TlCdBr3 [Pnma, #62]
functional: DFT-HSE06
ion-clamped dielectric constant: 4.44
refraction index: 2.11
birefringence Δn: 0.003
reflectance R (hν < E_g): 0.127
optical polarizability: 18.8 Å³ per formula unit

ordered NiSe0.5S0.5 [Cmm2, #35], at a temperature of 300 K
functional: DFT-r2SCAN
frequency ω at which the normalized cumulative κ_L of 100 nm grains reaches 50%: 44 cm^-1
frequency ω at which the normalized cumulative κ_L of 100 nm grains reaches 90%: 77 cm^-1

Ba4OI6 [P6_3mc, #186]
functional: r2SCAN and r2SCAN+rVV10
highest infrared-active longitudinal optical mode frequency: 318 cm^-1

TiPt5Ga [P4/mmm]
functional: DFT-r2SCAN
highest phonon energy ħω_max: 33 meV